Computed values

[r2SCAN+rVV10] amorphous AlN, reaction Al-N + NH3 → Al-NH2 + H-N of one molecule with one Al-N bond, at one 1.9 Å bond picked as typical, with the attacked Al bonded to 4 N, and the leaving N to 4 Al at angles of 112°, 116° and 121° to the bond, with the molecule beside it, before it reacts (remark: a learned potential made the glass; other bonds change too): QTAIM charge of the attacked Al center = 2.40 e, net Bader charge on the departing N = -2.31 e, Bader charge of the nitrogen from the molecule = -1.50 e, QTAIM charge of the transferred H atom = 0.46 e
[rev-vdW-DF2] AlFI2(ads) → AlI2(ads) + F(ads) on Al-terminated γ-TiAl(110): Al-F separation at the saddle point for the dissociating bond = 3.20 Å, ν_imag of the transition state (magnitude, slab frozen) = 106 cm-1, net adsorbate charge at the transition state from Bader analysis = -1.66 e, ΔZPE‡ (forward) = -0.02 eV
[r²SCAN] non-crystalline In–Ga–Zn oxide with [In]:[Ga]:[Zn] = 10:1:1, In atom (bonded to 5 O; 3.64 Å from the defect) at interstitial H (charge +1; as a hydroxyl; nearest metals In at 2.7 Å, In at 2.7 Å, In at 2.8 Å, In at 2.8 Å and In at 2.9 Å) (remark: not checked against measurements; a learned potential made the glass; without the cell's charged background, about 0.2 eV higher per unit of positive charge; with the core hole its sign may differ): In 1s binding energy shift in the initial-state approximation, relative to the In mean in the pristine film = -0.17 eV, initial-state ΔBE(In 1s) vs. the same atom without the defect = 0.03 eV
[r²SCAN] a-In-Ga-O (cation ratio In:Ga = 2:1), O atom (bonded to 2 In and 1 Ga; 2.63 Å from the defect) at interstitial H (charge -1; as H on metal; nearest metals Ga at 1.5 Å, Ga at 2.6 Å, Ga at 2.9 Å, In at 2.9 Å and In at 3.3 Å) (remark: not checked against measurements; a learned potential made the glass; usually not the lowest form at this charge; includes a lasting rearrangement of the glass; without the cell's charged background, about 0.2 eV higher per unit of positive charge; with the core hole its sign may differ): O 1s binding energy shift in the initial-state approximation, relative to the O mean in the pristine film = -0.54 eV, initial-state ΔBE(O 1s) vs. the same atom without the defect = -0.35 eV
[r²SCAN] Pb-substituted polar orthorhombic ZrO2 with Pb on 6.25% of cation sites and 3.12% of the O sites vacant to compensate it, cell relaxed to zero stress, single Zr30Pb2O62 SQS, all units switched together through Pbcm, oxygen penetrating the cation planes (remark: the same calculation in r2SCAN+rVV10 missed its lab check; real films switch at far lower fields): intrinsic coercive field from the maximum slope of the switching path, forward = 14.0 MV/cm, backward-switching intrinsic Ec, from the steepest gradient of the energy–polarization path = 13.9 MV/cm
[PBE0-D3(BJ)//ωB97X-D3(BJ)] electron-attachment-induced dissociation of gaseous GeH2(py) into GeH(py) and a free H⁻ ion, py: pyridine (remark: not checked against measurements): thermochemical onset at 0 K = 2.12 eV
[r2SCAN+rVV10//rev-vdW-DF2] SiH3(ads) on (Ni,Si)-terminated NiSi(111) with CH3(ads) already present at 5.2 nm⁻², 1.16 nm² surface supercell (remark: the same calculation in rev-vdW-DF2 missed its lab check on clean surfaces): E_form using SiH4 gas and H2 gas as references = -0.52 eV, ΔE_ads relative to the clean surface (positive = weaker adsorption) = 0.45 eV
[r2SCAN+rVV10] otherwise H-covered Si(110), reaction SnH4(g) → SnH3* + H* (dissociative adsorption) at two top atoms that surface each other across a trough (bare Si and bare Si), 1.25 nm² cell: length of the newly formed Sn-Si bond in the product = 2.59 Å, length of the newly formed H-Si bond in the product = 1.49 Å